Calculated properties

Task: estimate the one-shot HSE06 on r2SCAN+rVV10 orbitals and geometries result for a Pca2_1 ZrO2 (101) slab in vacuum (8 cation layers) (polar axis c, at -3% biaxial strain, with 1 × (OH⁻ added on the positive face and H⁺ added on the negative face) per 35 Å² cell) (remark: not checked against measurements).
Answer: surface energy σ (mean of both faces, relative to the equally strained crystal and free H2O at 0 K) 1.0 J m-2, energy relative to the bulk monoclinic (P21/c) phase without strain and free H2O at 0 K 418.3 meV per cation and bulk energy change from the unstrained monoclinic (P21/c) phase to the parent crystal at the slab's strain 134.3 meV per cation